Crystal; System; Theory; Remark; Result
amorphous SiO2 with 4.1 OH per nm²; "band of the antisymmetric Si-O stretch of O bonded to two Si (the lower in wavenumber of 2 such; one mode per cell) at the reacting site after the step O-H* + O-SiCl3* → (O)2SiCl2* + HCl (earlier: SiCl4 binds at O-H and loses Cl as HCl), 1.5 nm² cell"; DFT (PBEsol); "one small patch, and a learned potential made the glass; the product may have lower forms"; mean length of the bonds involved in the stretch 1.657 angstrom
fluorinated wurtzite ZnO(10-10), with 11.9 F per nm²; "band of the antisymmetric Zn-F stretch of F bonded to two Zn (mixed with the skeletal bend at Zn bonded to two F and two O; skeletal bend at Zn bonded to four F and O; the higher in wavenumber of 2 such; 8 modes per cell), lateral cell size 1.3 nm²"; rev-vdW-DF2; -; mean length of the bonds involved in the stretch 1.946 angstrom
otherwise H-passivated (110) surface of Si; band of the antisymmetric C-H stretch of CH3 bonded to Si (2 modes per cell) at the reacting site before the step SiH2CH3* → SiH* + CH4(g) (at two bonded surface atoms (Si-SiH2CH3 and Si-H)), lateral cell size 1.3 nm²; r2SCAN+rVV10; -; "mean length of the bonds involved in the stretch 1.092 angstrom; Cartesian interatomic force constant along the bond 30.5 eV/Å²"
4H-SiC(0001), with one H on each top Si atom; band of the Si-H stretch of SiH bonded to three C (5 modes per cell) at the reacting site before the step Si-H* + HfCl4 → Si-HfCl3* + HCl, 1.0 nm² cell; DFT (PBEsol); -; mean length of the bonds involved in the stretch 1.505 angstrom